Calculated properties

At the ωB97M-V//ωB97X-D3(BJ) level, gaseous SeOF (name: fluorooxoselenium) shows an adiabatic electron affinity Eea of 1.76 eV.

According to r²SCAN+rVV10, the reaction O-H* + Si(OEt)4 → O-Si(OEt)3* + EtOH (first ligand exchange) on hydroxylated monoclinic-phase HfO2 (-111), OH site density 2.3 per nm² terminal plus 2.3 per nm² bridging (1.31 nm² slab cell) (remark: not checked against measurements) has a binding energy before reaction (negative if bound) of -2.61 eV, a reaction energy from separated reactants to separated products of -1.67 eV, a reaction energy for the lowest-energy site found, between separated reactants and separated products of -2.29 eV, a reaction energy from separated reactants to adsorbed products, before desorption of -2.57 eV and a desorption energy of the volatile product of 0.91 eV.

According to PBE0-D3(BJ)//ωB97X-D3(BJ), the gas-phase ion-pair dissociation e⁻ + HfCl2(NH2)2 → HfCl(NH2)2⁺ + Cl⁻ + e⁻ (remark: not checked against measurements) has a thermochemical onset at 0 K of 8.22 eV.

According to transition-state theory on optB88-vdW//r²SCAN+rVV10, the reaction O-H* + HfCl4 → O-HfCl3* + HCl at a full inhibitor layer of CF3COOH (bound by CF3COOH + OH* → C2O2F3* + H2O; 3.4 per nm²) on amorphous SiO2 surface bearing 4.1 OH groups per nm² (cell footprint 1.45 nm², gas pressure set to 10 Pa) (remark: not checked against measurements; one patch of a glass that a learned potential made; the slab has a lower form; with estimated vibrations) has a log10 of the net rate per site in s⁻¹ at 150 °C, ignoring competing reactions of -6.5, a log10 of the net rate per site in s⁻¹ at 250 °C, ignoring competing reactions of -5.5 and a log10 of the net rate per site in s⁻¹ at 350 °C, ignoring competing reactions of -4.7.

According to RPBE//rev-vdW-DF2, the reaction Rh(cod)(Cp)* → Rh(cod)* + (Cp)* on Rh(111) (cod: 1,5-cyclooctadiene) (remark: this method puts whole depositions too far uphill) has a ΔE of reaction with adsorbates at infinite separation of -1.43 eV.

According to r²SCAN+rVV10, a Pca2_1 Hf0.5Zr0.5O2(111) ferroelectric capacitor with Cu(111) electrodes under short-circuit boundary conditions (6 cation planes thick, ordered alloy, fcc Cu strained to fit the film, abrupt single-domain model, polarization counted from cubic fluorite, at the interface that the polarization points away from) (remark: not checked against measurements; the electrode is strained by up to 5.7%) has an interlayer spacing between the last cation layer of the film and the first electrode layer of 2.95 Å, a buckling of the first electrode layer of 0.45 Å, a total Bader charge in the interface-side half of the electrode slab of 1.18 e/nm², an average net charge on the film's outermost oxygen atoms from Bader analysis of -1.29 e and a Δz_max of the film's O beyond its outermost cations of 1.23 Å.

According to r²SCAN + Boltzmann transport with a constant relaxation time, tetragonal CaZn2Al2 in #139 (cell and coordinates from the r²SCAN meta-GGA) (remark: this method missed its lab check on Hall coefficients for a constant mean free path) has an ordinary RH at 295 K (H ∥ a, low-field limit, negative if electron-like) of 0.977 ×10⁻¹⁰ m³/C, a weak-field ordinary Hall constant at 295 K for a c-axis field (positive if hole-like) of 0.352 ×10⁻¹⁰ m³/C and an ordinary Hall coefficient R0 in the weak-field limit at 295 K, averaged over directions (negative for electron-like carriers) of 0.768 ×10⁻¹⁰ m³/C.

At the r²SCAN+rVV10 level, a neutral S atom on N's site in GaN(10-10) clean surface (1.32 nm² slab cell) (remark: the reference has a trapped carrier, so it depends on that one's depth) shows a mean bond distance from S in the top atomic layer to neighbouring host atoms of 2.31 Å, an average bond distance ⟨r⟩ to the surrounding host atoms for S in the second atomic plane of 2.30 Å, a bond length averaged over all bonds from a third-atomic-layer S atom to the host lattice of 2.29 Å, a mean length of the S atom's bonds to the host (in the fourth atomic layer) of 2.26 Å and a mean distance from sulfur in the sixth atomic layer to its bonded host neighbours of 2.25 Å.

According to r²SCAN-D4//ωB97X-D3(BJ), the gas-phase dissociation Hf(EtCp) → Hf + EtCp (remark: not checked against measurements; an atom's spin-orbit lowering may be too small) has a BDE at 0 K of 4.20 eV.

At the HISS level, a Si dangling bond back-bonded to three C atoms near the interface of SiO2 on the polar (0001) and (000-1) faces of 4H-SiC (0.8 Å into the 4H-SiC from interface 1, the Si face, (0001), of 4H-SiC against SiO2, total charge 0, reaction: Si• + HF → Si-F + H) (remark: one path at one site in one model; the released atom ends up bonded, not free; not checked against measurements) shows an energy change from the isolated neutral dangling bond and gaseous HF to the initial state of -0.29 eV, a relative energy of the final state (zero: separated neutral dangling bond and HF gas molecule) of -2.19 eV and a ΔE of reaction, isolated reactants to isolated products of -0.07 eV.

At the ωB97X-D3(BJ) level, gaseous TeOF⁺ (singlet, cation of: fluorooxotellurium) shows a Hirshfeld atomic charge of Te of 1.25 e, a Hirshfeld atomic charge of O of -0.16 e and a Hirshfeld atomic charge of F of -0.09 e.

According to ωB97X-D3(BJ), gaseous SnF3Br (name: bromotrifluorotin) has a Hirshfeld atomic charge of Sn of 0.82 e, a Hirshfeld (stockholder) charge of each F atom of -0.26 e and a Hirshfeld atomic charge of Br of -0.04 e.

According to ωB97M-V/SMD//B3LYP-D4, the third intermediate in the aqueous cleavage of the Si-O bond of SiF3-OSO2OH (a cluster model of SiO2 in sulfuric acid) by F⁻ (3 further explicit waters, etchant at 1 mol/L, associative path; at this point: adduct) has a Wiberg bond index (WBI) for the Si-O bond to the departing group of 0.37, a q_IAO(central Si) of 1.98 e and an IAO atomic charge on the departing O atom of -0.93 e.

According to ωB97X-D3(BJ), gaseous Ir(thd)(CO)2 (name: dicarbonyl(2,2,6,6-tetramethyl-3,5-heptanedionato)iridium) has a zero-point vibrational energy of 8.247 eV.

According to PBEsol on HSE06 geometries, the mean line of the regular N atoms inside the GaN in a stack of GaN(0001) with an overlayer of Al2O3 (remark: one small model of the interface; the glass has partly ordered) has a SD of the initial-state N 1s CLS over atomic sites of 0.04 eV.

At the r²SCAN with a full core hole level, an O atom (neighbours In at 2.07 Å (which has 5 O), In at 2.08 Å (6 O), In at 2.14 Å (6 O)) in amorphous In2O3 (defect-free, quenched sample 2, 1 eV broadening, energy scale calibrated to ZnO's measured peak) (remark: such values missed their lab check; a learned potential made the glass) shows an O K-edge absorption onset at a cross section of 0.25 Mb of 531.44 eV, a spectral centroid Ec of the oxygen K-edge absorption in the range 528 to 548 eV of 538.09 eV, an energy of the 1st of 2 peaks in the oxygen K-edge X-ray absorption spectrum of 533.9 eV and an E_peak (O K-edge XAS, 2nd of 2 peaks) of 538.1 eV.